Computed values

With ωB97M-V/SMD//B3LYP-D4, we obtain for the intermediate formed during In–N scission of the InN model cluster In(OH)$_2$(H$_2$O)-NH$_2$ by aqueous HCl (3 further explicit waters, etchant at 1 mol/L, its parts already together, a path on which the metal first binds the new group; at this point: with the bond whole and a new group other than water on the metal) an In-Cl WBO (newly formed bond) of 0.61. With HSE06 on r²SCAN geometries, we obtain for a Ga atom (bonded to 5 O; 2.52 Å from the defect) at interstitial H (charge -1; as a hydroxyl; nearest metals Ga at 2.5 Å, In at 2.7 Å, In at 2.8 Å, In at 3.0 Å and In at 3.1 Å) in a-InGaO (In:Ga = 2:1) (remark: such values missed their lab check; a learned potential made the glass; it may ionize in a larger cell; metals trap two of the electrons, and in HSE06 such forms are almost never as stable as charge +1; includes a lasting rearrangement of the glass) a nuclear quadrupole coupling constant C_Q of ⁷¹Ga of 14.4 MHz. With rev-vdW-DF2, we obtain for the reaction 3/2 ScCp2Cl(g) + 11/2 SiH2I2(g) → ScSi(s) + 1/2 ScCl3(g) + 2 SiHI3(g) + 5/2 SiI2(g) + 15/2 C2H2(g) + 9/2 H2(g) (remark: this method missed its lab check, putting depositions too far uphill) a ZPE-uncorrected reaction energy (electronic energies only) of 21.30 eV, a free energy of reaction, ΔG$_r$, at 200 °C and a partial pressure of 1 bar for each gas of 13.11 eV, a free energy of reaction, ΔG$_r$, at 300 °C and a partial pressure of 1 bar for each gas of 11.60 eV and a free energy of reaction, ΔG$_r$, at 400 °C and a partial pressure of 1 bar for each gas of 10.07 eV. Calculations on SiHF$_3$* ⟶ SiHF$_2$* + F* on the Si-terminated ZrSi$_2$(021) surface (c < a < b) with harmonic transition-state theory on optB88-vdW//rev-vdW-DF2 (remark: the same calculation in rev-vdW-DF2 missed its lab check on barriers; DFT didn't follow the whole path) yield a log10(k$_f$/s⁻¹) at 200 °C of 6.4, a log10(k$_f$/s⁻¹) at 300 °C of 7.2, a log10(k$_f$/s⁻¹) at 400 °C of 7.8, a log10 of the reverse rate coefficient in s⁻¹ per surface site at 300 °C, for unit coverages of the reacting species of 2.7 and a log10 γ at 300 °C, γ = reaction probability per gas-surface collision of -5.8. Calculations on the dissociation of MoOBr* into MoBr* and O* on Si-terminated hexagonal MoSi$_2$(10$\bar{1}$1) with harmonic transition-state theory on optB88-vdW//rev-vdW-DF2 (remark: the same calculation in rev-vdW-DF2 missed its lab check on barriers) yield a log10(k$_f$/s⁻¹) at 200 °C of 8.6, a log10(k$_f$/s⁻¹) at 300 °C of 9.4, a log10(k$_f$/s⁻¹) at 400 °C of 9.9 and a log10 of the reverse rate coefficient in s⁻¹ per surface site at 300 °C, for unit coverages of the reacting species of 10.0. Calculations on the reaction Hf(Me2amd)2* + F* + H(Me2amd)(g) → Hf(Me2amd)3* + HF(g) (Me2amd = N,N'-dimethylacetamidinate) at a top Hf atom (originally bonded to 6 F) on amorphous HfF4 (1.39 nm² cell) with HSE06-D3(BJ)//r²SCAN+rVV10 (remark: not checked against measurements; a state may be metastable; one site of one small amorphous model) yield a ΔE$_{uptake}$ of the ligand of 0.92 eV. With HSE06, we obtain for a regular Si atom (as a self-trapping site) near the interface of HfO2/nitrided SiO2 on Si(001) (interface 1: SiO$_2$/top Si(001) face, depth into amorphous SiO$_2$: 2.3 Å, site coordination: 4 O) (remark: one site in one model) a total spin magnetisation in charge state 0 of 0.00 Bohr magnetons. With rev-vdW-DF2, we obtain for CNH2 adsorbed on Al/Ru-terminated RuAl(110) (remark: this method missed its lab check) an energy of formation from CH$_4$(g), NH$_3$(g) and H$_2$(g) of 0.56 eV. Calculations on the decomposition of surface-bound SiH$_3$Cl to surface-bound SiH$_2$Cl and H on Si-terminated MnP-type RhSi(011) (b < a < c) bearing a F precoverage of 10.1 per nm² (surface cell area 1.58 nm²) with rev-vdW-DF2 (remark: this method missed its lab check on clean surfaces' barriers; the layer has a lower arrangement that the search missed; the saddle has no imaginary mode on a rigid slab; the surface itself rearranges; counts from the reactant's rearranged layer; may include a further rebuilding of the surface; the saddle is mainly another motion than the bond's breaking; it binds differently on the clean surface) yield a change in transition-state energy from the clean surface, with both energies relative to the gas of -0.04 eV. Calculations on gaseous BH2(NiPr2) (name: (diisopropylamino)borane) with binary-encounter-Bethe (BEB) theory on Hartree-Fock orbitals with an ωB97M-V threshold (remark: this method missed its lab check) yield a peak total electron-impact ionisation cross-section of 20.0 Å². With one-shot HSE06 on r²SCAN+rVV10 orbitals and geometries, we obtain for a free-standing (011) film of 8 cation layers cut from polar orthorhombic (Pca21) ZrO2 (polar axis c, with 4 H2O taken up on each face and 1 × (H⁺ taken off on the positive face and H⁺ added on the negative face) per 38 Å² cell) (remark: not checked against measurements; some molecules are loosely bound and turn easily; sensitive to the arrangement of H; the k-mesh can miss a band edge) an electron affinity E$_{vac}$ − E$_C$ (bulk E$_C$, surface with negative bound polarization charge) of 0.86 eV. With r²SCAN on r²SCAN+rVV10 geometries, we obtain for intact adsorbed AlCl3 on AlN(0001) with 3/4 ML of F (1 ML = one per top-layer Al atom) (adsorbed at a surface density of 1.00 × 10¹⁴ per cm²) (remark: the slab has an unscreened polarization field; partly dissociated, with a bond stretched by over 18%; at best metastable, as a reacted form is lower; a bond of the surface opens) a vacuum-level shift upon adsorption (vs. the adsorbate-free surface) of 0.86 eV.